Calculated properties

Task: estimate the r2SCAN+U result for cubic Rb2HfF6 (space group Fm-3m).
Answer: D_calc 4.52 g/cc and signed distance to the hull of all other phases (positive above) 51 meV/atom